| Compound | Case | Theory | Remark | Result |
|---|---|---|---|---|
| SiHF3/Mo(321) adsorption system | - | rev-vdW-DF2 | this method missed its lab check on binding energies; some starts fell apart, so it may be short-lived | harmonic free energy of adsorption at 10 Pa (200 °C) 0.76 eV; harmonic free energy of adsorption at 10 Pa (300 °C) 0.99 eV; harmonic free energy of adsorption at 10 Pa (400 °C) 1.20 eV |
| SiClF2 adsorbed on Si/Ti-terminated C54-TiSi2(131) (axes a < b < c) | - | rev-vdW-DF2 | - | shortest bond from adsorbate F to surface Ti 2.10 Å; shortest bond from adsorbate Si to surface Si 2.46 Å; shortest bond from adsorbate Si to surface Ti 2.79 Å; shortest bond from adsorbate Cl to surface Ti 2.40 Å; longest F-Si bond length within the adsorbate 1.78 Å; Si-Cl bond length within the adsorbate 2.43 Å |
| a-In–Ga–Zn–O with cation ratio In:Ga:Zn = 2:1:2 | O atom (bonded to 3 In and 1 Zn; 2.89 Å from the defect) at an O vacancy holding one H (charge -1; as H on metal; the missing O was bonded to 2 In and 2 Zn; nearest metals In at 2.2 Å, In at 2.2 Å, Zn at 2.5 Å, Zn at 2.9 Å and Zn at 3.0 Å) | LAK on r²SCAN geometries | such values missed their lab check; a learned potential made the glass; it may ionize in a larger cell; metals trap two of the electrons, and in HSE06 such forms are almost never as stable as charge +1; includes a lasting rearrangement of the glass | quadrupole coupling C_Q of ¹⁷O -2.94 MHz |
| polar o-phase of Hf0.5Zr0.5O2 (Pca2₁) | (111) epitaxial film, biaxial strain of +1%, alloy modelled by one Hf16Zr16O64 SQS, spatially uniform switching via a tetragonal structure | HSE06 on r²SCAN+rVV10 geometries | not checked against measurements | switching barrier 56.3 meV per formula unit |